Task: estimate the HSE12s result for AuLi7N2 [Cmmm, No. 65].
Answer: calculated width of the largest electronic gap close to EF 0.335 eV and calculated energy gap between occupied and unoccupied states 0.335 eV

Task: estimate the HSE06 result for RbCsTeF6 [P3, No. 143].
Answer: calculated width of the largest electronic gap close to EF 6.276 eV and calculated energy gap between occupied and unoccupied states 6.276 eV

Q: What does TASK give for Cs substituting for Ba (site 1 of 2) in KBa2TlI6 [R3] (1 in 8)?
A: The calculated width of the largest electronic gap close to EF is 5.051 eV and the calculated energy gap between occupied and unoccupied states is 0.341 eV.

Q: What does PBEsol give for Lu substituting for Ba in Ruddlesden-Popper Ba2ZrO4 [I4/mmm] (1 in 10)?
A: The calculated width of the largest electronic gap close to EF is 3.146 eV and the calculated energy gap between occupied and unoccupied states is 0.000 eV.